DFT (r2SCAN) gives Ta2Pt9Ag (P4/mmm) a n(Ta 5d) per atom summed over filled states of 3.8, a Ta 5d-band center vs. E_F (occupied states) of -4.21 eV, a n(Pt 5d) per atom summed over filled states of 8.9, a Pt 5d-band center vs. E_F (occupied states) of -3.76 eV, a n(Ag 4d) per atom summed over filled states of 9.8 and an Ag 4d-band center vs. E_F (occupied states) of -4.25 eV.
DFT (r2SCAN) predicts that Y2Ir3ZnGa4 (P-4m2) has a n(Y 4d) per atom summed over filled states of 1.9, an Y 4d-band center vs. E_F (occupied states) of -2.86 eV, a n(Ir 5d) per atom summed over filled states of 8.2, an Ir 5d-band center vs. E_F (occupied states) of -2.75 eV, a n(Zn 3d) per atom summed over filled states of 9.9 and a Zn 3d-band center vs. E_F (occupied states) of -7.63 eV.